Calculated properties

Compound & Case & Theory & Remark & Enthalpy of the singlet transition state relative to the separated reactants at 298 K [kJ/mol] \\
\hline
gas-phase reaction Hf(CH3O)(MeCp)2(CH3) + cyclo[CH2SiH2CH2SiH2] → Hf(CH2SiH2CH2SiH2OCH3)(MeCp)2(CH3) & second reactant: a molecular model of a carbosilane ring of two Si; surface modeled: a low-k organosilicate & r²SCAN-D4//ωB97X-D3(BJ) & not checked against measurements; part of the path wasn't followed, so the barrier may be higher & 80.2 \\